Calculated properties

## SnGeO4 in Cmmm, No. 65, +2% biaxial strain in the (001) plane
HSE03 results
calculated smallest direct gap: 2.396 eV

## As2SiWO8 in Pm, No. 6
HSE06@PBE results
calculated smallest direct gap: 3.785 eV

## K2ClBr in R-3m, No. 166, +1% biaxial strain in the (0001) plane
HSE06@PBE results
calculated smallest direct gap: 5.710 eV

## TaRbO3 in Amm2, No. 38
DFT (PBE) results
calculated smallest direct gap: 3.069 eV

## GaAl2P2As in P3m1, No. 156
GW (G0W0@LDA) results
calculated smallest direct gap: 2.041 eV

## anatase TiO2 in I41/amd, +4.5% shear strain between [100] and [001]
DFT (LDA) results
calculated smallest direct gap: 2.484 eV
lab value: unstrained TiO2 (anatase, I41/amd): smallest direct gap = 3.5 eV

## TiBaO3 in Amm2, No. 38, +2% biaxial strain in the (010) plane
DFT (r2SCAN) results
calculated smallest direct gap: 3.088 eV
lab value: unstrained TiBaO3 (P4mm): smallest direct gap = 3.05 eV (298 K, optical absorption)

## CdSnGe2N4 in Cm, No. 8, on the lattice of SnZnGe2N4
PBE0@PBE results
calculated smallest direct gap: 2.214 eV

## SiSe2 in Ibam, No. 72, -3.6% uniaxial strain along [001], other dimensions held
PBE+D3 results
calculated smallest direct gap: 1.822 eV

## HgCd2BeTe4 in Pm, No. 6, +1.5% biaxial strain in the (010) plane
PBE0@PBE results
calculated smallest direct gap: 1.801 eV

## HfSSe in P3m1, No. 156, +2% uniaxial strain along [11-20], other dimensions held
GW (G0W0@PBE) results
calculated smallest direct gap: 2.424 eV

## Bi2Mn2Ba in I4/mmm, No. 139
DFT (PBE) results
remark: doubtful: the gap is so narrow that the bands may be crossed or inverted
calculated smallest direct gap: 0.244 eV